Simulation summary

[r2SCAN+rVV10] (SnO2)0.545(In2O3)0.212(ZrO2)0.17(GeO2)0.073 glass (remark: a learned potential made the glass): density = 6.42 g/cm³
[r2SCAN+rVV10] (SnO2)0.7(ZnO)0.3 glass (remark: a learned potential made the glass): harmonic heat capacity (500 K) = 0.465 J/(g K), harmonic heat capacity (600 K) = 0.480 J/(g K)
[r2SCAN with HSE06's shift] Si64N22H14 glass (2.447 g/cc) (remark: a learned potential made the glass; this method failed a lab check: refractive index): refractive index at 633 nm = 3.481
[DFT (r2SCAN)] Si36.36N18.18O45.45 glass (at.%), lanthanum-for-silicon substitution, mean over sites, Fermi level at the valence band's top, against double hcp La and Si (remark: the same calculation in HSE06 failed its lab check in oxides; a learned potential made the glass): formation energy (charge 0) = 1.78 eV, formation energy (charge -1) = 2.66 eV
[r2SCAN+rVV10] (SiO2)0.718(Al2O3)0.192(B2O3)0.09 glass (remark: a learned potential made the glass; this method failed its lab check; its conductivities tend to be low): Allen-Feldman thermal conductivity (600 K) = 1.11 W/(m K)
[r2SCAN+rVV10] Ge31Te37Se32 glass (at.%) (remark: a learned potential made the glass): harmonic heat capacity (500 K) = 0.258 J/(g K), harmonic heat capacity (600 K) = 0.260 J/(g K)
[r2SCAN+rVV10] amorphous Si15As6Se79 (remark: a learned potential made the glass): harmonic heat capacity (500 K) = 0.340 J/(g K), harmonic heat capacity (600 K) = 0.343 J/(g K)
[r2SCAN+rVV10] Ge14Sb20Se50S16 glass (at.%) (remark: a learned potential made the glass): electronic dielectric constant = 7.99, static dielectric constant = 15.3
[r2SCAN+rVV10] (ZnO)0.781(In2O3)0.07(HfO2)0.096(SnO2)0.053 glass (remark: a learned potential made the glass): density = 6.420 g/cm³, Young's modulus = 108.654 GPa, mean coordination of the cations = 4.668, mean bond length = 2.033 Å, formation energy = -1.855 eV/atom
[r2SCAN+rVV10] (TiO2)0.936(Ta2O5)0.064 glass (remark: a learned potential made the glass): mean Born charge (O) = -2.66 e, mean Born charge (Ta) = 6.56 e, mean Born charge (Ti) = 5.36 e
[DFT (r2SCAN)] La18.18Si18.18O63.64 glass (at.%), fluorine interstitial, mean over sites (remark: the same calculation in HSE06 failed its lab check; a learned potential made the glass): transition level above valence band (0/-1) = 0.37 eV
[DFT (r2SCAN)] Zr60Ta14B26 glass (at.%) (remark: a learned potential made the glass): harmonic heat capacity (500 K) = 0.285 J/(g K), harmonic heat capacity (600 K) = 0.289 J/(g K)